Formula & Space group & Functional & K$_0$ [GPa] \\
\hline
orthorhombic TiCrIn$_5$ & Cmmm, #65 & DFT-r2SCAN & 68 \\